Calculated properties

crystal	system	theory	result
first transition state in the aqueous cleavage of the Sc-O bond of Sc(OH)2(H2O)-OSi(OH)3 (a cluster model of a silicate of Sc) by HF2⁻	3 further explicit waters, etchant at 1 mol/L, a path on which the metal first binds the new group; at this point: Sc-F forms	ωB97M-V/SMD//B3LYP-D4	Sc(central)–O(leaving) Wiberg index 0.65; IAO charge on the central Sc atom 1.35 e; charge of the departing O atom in the intrinsic atomic orbital basis -1.01 e; Sc-F Wiberg bond order (forming bond) 0.15
the intermediate in the aqueous cleavage of the Sc-O bond of Sc(OH)2(H2O)-OSc(OH)2(H2O) (a cluster model of Sc2O3) by HF	3 further explicit waters, etchant at 1 mol/L, a path on which the metal first binds the new group; at this point: with the bond whole and a new group other than water on the metal	ωB97M-V/SMD//B3LYP-D4	Sc(central)–O(leaving) Wiberg index 0.50; IAO charge on the central Sc atom 1.38 e; charge of the departing O atom in the intrinsic atomic orbital basis -0.84 e; Sc-F Wiberg bond order (new bond) 0.61